DFT results

Within r2SCAN, IMgO$_6$Tl in P312 (pressure: 12 GPa) is found to have a lowest optical phonon at the zone centre (negative if imaginary) of 81.02 cm⁻¹.